Calculated properties

We ran r2SCAN on C2Cl2Hf3 [No. 166] (spin-paired calculation) and found that its cell volume per atom is 16.7 Å3/atom.

When CoO56Si7V16 [No. 148] is calculated with r2SCAN, the bulk modulus B is 57 GPa.